With r²SCAN, we obtain for a Ge dangling bond (backed by two Si and one Ge) near the interface of SiO2 on relaxed Si0.25Ge0.75(001) (0.9 Å into the Si0.25Ge0.75 from interface 1) (remark: one site in one model; shallow levels aren't counted) a stable charge with the Fermi level at the VBM of Si0.25Ge0.75 of 0.00 e and a stable charge with the Fermi level at the CBM of Si0.25Ge0.75 of -1 e. With LDA, we obtain for a bilayer of α-In2Se3-type In2S3 (fourfold side down) on α-In2Se3-type In2S3 (fourfold side up) sliding from AcBbA BaAcB to AcBbA CbBaC stacking (sites lettered from the bottom, anions in capitals) (remark: not checked against measurements; a layer's own planes slip at some shifts, so it may keep its form only by symmetry; the LDA lacks long-range dispersion) an interlayer binding energy (in AcBbA CbBaC stacking) of 9.36 meV/Å².